[r²SCAN] Pb3GeO6 in R-3, on the lattice of Pb3SnO6 (remark: doubtful): static dielectric constant = 77.9
[r²SCAN] MgB2GeN4 in I-42m, +1.2% uniaxial strain along [100]: static dielectric constant = 11.7
[r²SCAN] Ca2ThS4 in Cmmm, -4.5% uniaxial strain along [001]: static dielectric constant = 10.9
[GGA-PBEsol] Sr2Al2Si2P5N in P1 (remark: doubtful): static dielectric constant = 15.6
[GGA-PBEsol] silver metaphosphate in C2/m (remark: doubtful): static dielectric constant = 10.5
[GGA-PBEsol] PbZnSe2 in I-42d (remark: doubtful): static dielectric constant = 38.1
[GGA-PBEsol] Sr4SeTe2S in Cmmm: static dielectric constant = 14.9
[GGA-PBEsol] Mg2HgZn2Se5 in I-4m2, at 1.5 GPa (remark: doubtful): static dielectric constant = 10.9
[GGA-PBEsol] YCuSnSe2S in Cc (remark: doubtful): static dielectric constant = 41.3
[r2SCAN+D3(BJ)-ATM] CdMgS2 in Pmn21, -2.4% uniaxial strain along [001]: static dielectric constant = 7.4
[GGA-PBEsol] SrMg2Ti2O7 in Imm2, -3% uniaxial strain along [100]: static dielectric constant = 53.7
[GGA-PBEsol] BaZnCdO3 in Imm2 (remark: doubtful): static dielectric constant = 43.6